Task: estimate the hybrid DFT (HSE06) result for Mg on In's site in bixbyite In2O3 (Ia-3) (charge 0, spin 1/2, on the In site with 6 O at a mean 2.19 Å, about C2 symmetry, nucleus: In with 5 O at 2.12 to 2.21 Å, 2.51 Å from the atom with the most spin, mean of 2 alike) (remark: a lower, rearranged state exists).
Answer: quadrupole coupling eQVzz/h of ¹¹⁵In -116 MHz, field-gradient asymmetry η 0.80, net spin on the atom (in its Voronoi cell) -0.001 electrons, net s spin on the atom (in its PAW sphere) -0.005 electrons, net p spin on the atom (in its PAW sphere) -0.003 electrons and net d spin on the atom (in its PAW sphere) 0.005 electrons

Task: estimate the r2SCAN on HSE06 geometries result for a pair made of a hafnium dopant on an indium site and a vacancy on the indium sublattice in InGaZnO4 (indium gallium zinc oxide) (P2/m, no. 10) (Ga and Zn ordered in rows, charge -1, spin 1/2, on the In site with 6 O at a mean 2.19 Å and the In site with 6 O at a mean 2.19 Å, about C1 symmetry, nucleus: In with 6 O at 2.13 to 2.21 Å, 5.06 Å from the atom with the most spin) (remark: the sign means little, as η is near 1).
Answer: quadrupole coupling eQVzz/h of ¹¹⁵In 145 MHz